{"compound": "Ta5W", "space_group": "P4/mmm", "method": "r2SCAN", "mean Bader basin volume (Ta) [Å³]": 17.3, "mean Bader basin volume (W) [Å³]": 19.5}
{"compound": "ScCoC", "space_group": "C2/m", "method": "r2SCAN", "mean Bader basin volume (Sc) [Å³]": 10.5, "mean Bader basin volume (Co) [Å³]": 13.5, "mean Bader basin volume (C) [Å³]": 12.2}